Calculated properties

compound  functional  remark  0 K thermochemical limit for the reaction [eV]
gas-phase dissociative ionization e⁻ + InMe2(OtBu) → InMe(OtBu) + CH3⁺ + 2 e⁻  ωB97M-V//ωB97X-D3(BJ)  not checked against measurements  12.41
gas-phase electron-impact dissociative ionization TiCl2(OH) + e⁻ → Cl⁺ + TiCl(OH) + 2e⁻  CCSD(T)//ωB97X-D3(BJ)  not checked against measurements  17.67
reaction SnH3Br(g) + e⁻ → SnH3⁺(g) + Br(g) + 2e⁻  B2GP-PLYP-D3(BJ)//ωB97X-D3(BJ)  not checked against measurements  10.97
gas-phase DEA reaction PtF3 + e⁻ → PtF2 + F⁻  PBE0-D3(BJ)//ωB97X-D3(BJ)  not checked against measurements  -0.96